Task: estimate the DFT (r2SCAN) result for Rh4Ga3Ge in Im-3m (remark: the magnetic order is undecided).
Answer: net magnetic moment 0.0 μB per atom

Q: What does r2SCAN+U give for lanthanum cobaltite (LaCoO3) in P21/m?
A: The net magnetic moment is 0.0 μB per atom.
When LaCoO3 (phase not stated) is measured, the saturation moment per atom is 0.12 μB (10 K, tensile-strained epitaxial film on LSAT(110), magnetization curve).

Task: estimate the DFT (r2SCAN) result for Li3AlSiO5 in Pna21.
Answer: net magnetic moment 0.0 μB per atom

Task: estimate the r2SCAN+rVV10 result for TaRuH in Pmma.
Answer: net magnetic moment 0.0 μB per atom

Q: What does DFT (r2SCAN) give for SrLa3Ga6 in Amm2?
A: The net magnetic moment is 0.0 μB per atom.

Q: What does r2SCAN+rVV10 give for LaSbOSe2 in P4/nmm?
A: The net magnetic moment is 0.0 μB per atom.

Q: What does DFT (r2SCAN) give for ZrVGe in I4/mmm?
A: The net magnetic moment is 0.0 μB per atom.

Q: What does DFT (r2SCAN) give for Fe15Ge13 in R-3m (remark: the magnetic order is undecided)?
A: The net magnetic moment is 0.2 μB per atom.

Task: estimate the DFT (r2SCAN) result for Lu2ScNi2 in R-3.
Answer: net magnetic moment 0.0 μB per atom

Q: What does r2SCAN+rVV10 give for Ir4Hg2B3 in Amm2?
A: The net magnetic moment is 0.0 μB per atom.

Task: estimate the DFT (r2SCAN) result for Y2Ni2I in P63/mmc (remark: the magnetic order is undecided).
Answer: net magnetic moment 0.0 μB per atom

Task: estimate the HSE06+D3 result for copper tungsten selenide (Cu2WSe4) in I-42m.
Answer: net magnetic moment 0.0 μB per atom

Task: estimate the DFT (r2SCAN) result for BaScPd2 in P4/nmm.
Answer: net magnetic moment 0.0 μB per atom

Task: estimate the r2SCAN+rVV10 result for cesium nitrite (CsNO2) in Cm.
Answer: net magnetic moment 0.0 μB per atom

Q: What does DFT (PBE) give for LaYSiCl in P3m1?
A: The net magnetic moment is 0.0 μB per atom.

Task: estimate the rev-vdW-DF2 result for ZrTe2Se in P21/m.
Answer: net magnetic moment 0.0 μB per atom